crystal, space group, case, functional, E_vac − EF [eV]
La4YTe7, C2/m, (20-3) slab, r²SCAN+rVV10, 4.0
TaGe, P2_13, (110) slab, DFT-r2SCAN, 4.7
TaNb6Ga, Pm-3, (211) slab, DFT-r2SCAN, 3.9
B35 CoSn, -, (0001) slab, DFT-r2SCAN, 4.6
AlTi3N2 MAX phase, -, (10-10) slab, DFT-r2SCAN, 3.6
PdAg6, R-3m, (11-20) slab, DFT-r2SCAN, 4.4
Zr2S3, C2/m, (001) slab, DFT-r2SCAN, 3.1
Pd3Se, Cmcm, (001) slab, DFT-r2SCAN, 4.7
ZrAg2Si2, I4/mmm, (001) slab, DFT-r2SCAN, 3.7
telluronevskite (Bi3TeSe2), -, (0001) slab, r²SCAN+D4, 4.5
BaAu2, P6/mmm, (11-22) slab, DFT-r2SCAN, 2.8
TaNi2, I4/mmm, "(103) slab, non-spin-polarized", DFT-r2SCAN, 4.7